Simulation summary

formula	symmetry	functional	result
GdFeO3-type LaTiO3	-	DFT-r2SCAN	visible light transmittance of a film 10 nm thick 77 %; Q_LSP (−ε′/ε″) at 633 nm 0.00; R(633 nm) 15 %; absolute reflectance anisotropy between polarizations at 633 nm 4 points; imaginary part of the interband dielectric function averaged over 800–2500 nm 11.6; ⟨σ_abs⟩/V over the 700–1350 nm band for a small sphere in H₂O 13.7 μm² per μm³
ZrTe2Se	P21/m	r2SCAN+D4	visible light transmittance of a film 10 nm thick 36 %; hyperbolic window width ΔE 0.00 eV; C* value in CIELAB colour space 3; lightness in CIE L*a*b* colour space 72; a* 0.00; yellowness (b*) 3
SrIn	Fdd2	DFT-r2SCAN	visible light transmittance of a film 10 nm thick 25 %; Q_LSP (−ε′/ε″) at 633 nm 0.34; R(633 nm) 62 %; absolute reflectance anisotropy between polarizations at 633 nm 6 points; imaginary part of the interband dielectric function averaged over 800–2500 nm 32.2; ⟨σ_abs⟩/V over the 700–1350 nm band for a small sphere in H₂O 3.8 μm² per μm³
PbBi6S4	R-3m	DFT-r2SCAN	visible light transmittance of a film 10 nm thick 25 %; Q_LSP (−ε′/ε″) at 633 nm 0.00; R(633 nm) 42 %; absolute reflectance anisotropy between polarizations at 633 nm 6 points; imaginary part of the interband dielectric function averaged over 800–2500 nm 11.1; ⟨σ_abs⟩/V over the 700–1350 nm band for a small sphere in H₂O 3.3 μm² per μm³
NiAs-type TiSe	-	r2SCAN+D4	visible light transmittance of a film 10 nm thick 41 %; C* value in CIELAB colour space 10; lightness in CIE L*a*b* colour space 72; a* 2; yellowness (b*) 9; lowest principal plasma energy 2.11 eV
Sr2C3	I-43d	DFT-r2SCAN	visible light transmittance of a film 10 nm thick 93 %; Q_LSP (−ε′/ε″) at 633 nm 2.19; R(633 nm) 70 %; absolute reflectance anisotropy between polarizations at 633 nm 0 points
LiTiO2	Pmc21	DFT-r2SCAN	visible light transmittance of a film 10 nm thick 83 %; Q_LSP (−ε′/ε″) at 633 nm 0.35; R(633 nm) 37 %; absolute reflectance anisotropy between polarizations at 633 nm 28 points; imaginary part of the interband dielectric function averaged over 800–2500 nm 12.3; ⟨σ_abs⟩/V over the 700–1350 nm band for a small sphere in H₂O 12.1 μm² per μm³
Pu2C3-type Y2C3	-	DFT-r2SCAN	visible light transmittance of a film 10 nm thick 48 %; Q_LSP (−ε′/ε″) at 633 nm 0.97; R(633 nm) 67 %; absolute reflectance anisotropy between polarizations at 633 nm 0 points; imaginary part of the interband dielectric function averaged over 800–2500 nm 40.7; ⟨σ_abs⟩/V over the 700–1350 nm band for a small sphere in H₂O 4.9 μm² per μm³
Bi4SeS2	R-3m	r2SCAN+rVV10	visible light transmittance of a film 10 nm thick 26 %; Q_LSP (−ε′/ε″) at 633 nm 0.00; R(633 nm) 42 %; absolute reflectance anisotropy between polarizations at 633 nm 3 points; imaginary part of the interband dielectric function averaged over 800–2500 nm 20.4; ⟨σ_abs⟩/V over the 700–1350 nm band for a small sphere in H₂O 4.5 μm² per μm³
Sc2TeS	R3m	DFT-r2SCAN	visible light transmittance of a film 10 nm thick 44 %; Q_LSP (−ε′/ε″) at 633 nm 0.00; R(633 nm) 44 %; absolute reflectance anisotropy between polarizations at 633 nm 9 points; imaginary part of the interband dielectric function averaged over 800–2500 nm 32.3; ⟨σ_abs⟩/V over the 700–1350 nm band for a small sphere in H₂O 7.9 μm² per μm³
Sc5Si3N	P63/mcm	DFT-r2SCAN	visible light transmittance of a film 10 nm thick 28 %; Q_LSP (−ε′/ε″) at 633 nm 0.00; R(633 nm) 50 %; absolute reflectance anisotropy between polarizations at 633 nm 4 points; imaginary part of the interband dielectric function averaged over 800–2500 nm 26.8; ⟨σ_abs⟩/V over the 700–1350 nm band for a small sphere in H₂O 5.3 μm² per μm³
Bi2Te	P-3m1	DFT-r2SCAN	visible light transmittance of a film 10 nm thick 8 %; Q_LSP (−ε′/ε″) at 532 nm 0.12; R(532 nm) 68 %; absolute reflectance anisotropy between polarizations at 532 nm 3 points
ZnNi4O6	Cmcm	DFT-r2SCAN	visible light transmittance of a film 10 nm thick 51 %; Q_LSP (−ε′/ε″) at 633 nm 0.00; R(633 nm) 25 %; absolute reflectance anisotropy between polarizations at 633 nm 7 points; imaginary part of the interband dielectric function averaged over 800–2500 nm 12.7; ⟨σ_abs⟩/V over the 700–1350 nm band for a small sphere in H₂O 9.8 μm² per μm³
TaS3	P-1	DFT-r2SCAN	visible light transmittance of a film 10 nm thick 52 %; Q_LSP (−ε′/ε″) at 633 nm 0.00; R(633 nm) 32 %; absolute reflectance anisotropy between polarizations at 633 nm 15 points
W2Be2C3	P63/mmc	DFT-r2SCAN	visible light transmittance of a film 10 nm thick 35 %; Q_LSP (−ε′/ε″) at 633 nm 0.00; R(633 nm) 42 %; absolute reflectance anisotropy between polarizations at 633 nm 6 points